Compound & Space group & System & Functional & Result \\
\hline
In$_{5}$Al$_{3}$P$_{8}$ & R3m, no. 160 & - & HSEsol+SOC & volume per atom 23 Å^3/atom \\
Sr3Zn3BiAs2H3 & R3 & at 7.5 GPa & HSE06 & lowest Γ-point phonon frequency excluding acoustic modes (imaginary reported as negative) 78.28 cm-1 \\
MgHf$_{2}$Zr & P4mm, no. 99 & - & LDA & volume per atom 21 Å^3/atom \\
Yb$_{4}$Sb$_{2}$O & I4/mmm, no. 139 & - & MACE-MPA-0 (machine-learned potential) & formation energy per atom -1.8 eV atom⁻¹ \\